First-principles data

Q: What does HSE06 on r2SCAN geometries give for a Ga atom (bonded to 4 O; 3.25 Å from the defect) at an O vacancy (charge 0; the missing O was bonded to 2 Ga and 1 Zn; nearest metals Ga at 1.6 Å, Ga at 1.7 Å, Zn at 2.6 Å, Ga at 3.3 Å and Zn at 3.5 Å) in InGaZnO4 (amorphous, low density, 5.24 g/cm³) (remark: such values missed their lab check; a learned potential made the glass)?
A: The quadrupole interaction constant C_Q of the ⁷¹Ga nucleus is 12.9 MHz.